Computed values

Task: estimate the PBEsol result for the (010) facet of Ti2PtNiSi2 in P21/m, no. 11 (7.4 Å film).
Answer: electronic DOS in a window of about ±0.2 eV centered on the Fermi energy 0.849 states/eV per atom

Task: estimate the optB88-vdW result for the (001) facet of CaBi2 in Cmcm, no. 63 (4.5 Å film).
Answer: electronic DOS in a window of about ±0.2 eV centered on the Fermi energy 0.847 states/eV per atom

Task: estimate the PBEsol result for the (110) surface of WCoCuAl in P4mm (7.9 Å film).
Answer: electronic DOS in a window of about ±0.2 eV centered on the Fermi energy 0.839 states/eV per atom, spin polarisation of the electronic states near the Fermi level -35.53 % and largest atomic spin magnetic moment 0.938 μB

Q: What does LDA give for a (100) film of TiSi2 (about 7 Å thick, with Ta for the outermost Ti)?
A: The electronic DOS in a window of about ±0.2 eV centered on the Fermi energy is 0.637 states/eV per atom.

Q: What does PBE give for the (11-20) facet of Co3Ge2 in P-6m2, no. 187 (3.9 Å film)?
A: The electronic DOS in a window of about ±0.2 eV centered on the Fermi energy is 1.248 states/eV per atom, the spin polarisation of the electronic states near the Fermi level is -46.25 % and the largest atomic spin magnetic moment is 1.094 μB.

Q: What does rev-vdW-DF2 give for Ni2SSe in P4mm?
A: The electronic DOS in a window of about ±0.2 eV centered on the Fermi energy is 1.173 states/eV per atom and the avg. Fermi velocity v_F is 3.152 10⁵ m/s.

Q: What does PBE give for a (0001)-oriented slab of Pb (about 12 Å thick, with Ge for the outermost Pb)?
A: The electronic DOS in a window of about ±0.2 eV centered on the Fermi energy is 0.434 states/eV per atom.

Q: What does PBE give for the (0001) facet of NbCo3 in P63/mmc, no. 194 (6.2 Å film)?
A: The electronic DOS in a window of about ±0.2 eV centered on the Fermi energy is 1.890 states/eV per atom.

Task: estimate the rVV10 result for the (001) facet of rocksalt ZrN in Fm-3m, no. 225 (11.4 Å film).
Answer: electronic DOS in a window of about ±0.2 eV centered on the Fermi energy 0.360 states/eV per atom

Q: What does PBEsol give for the (100) facet of HfTiN in Pmn21, no. 31 (9.4 Å film)?
A: The electronic DOS in a window of about ±0.2 eV centered on the Fermi energy is 0.792 states/eV per atom.

Task: estimate the r2SCAN result for the (11-20) surface of TiNbCN in R3m (4.6 Å film).
Answer: electronic DOS in a window of about ±0.2 eV centered on the Fermi energy 0.460 states/eV per atom

Task: estimate the PBEsol result for a (11-20) film of TaC (about 8 Å thick, with V for the outermost Ta) (remark: doubtful).
Answer: electronic DOS in a window of about ±0.2 eV centered on the Fermi energy 0.401 states/eV per atom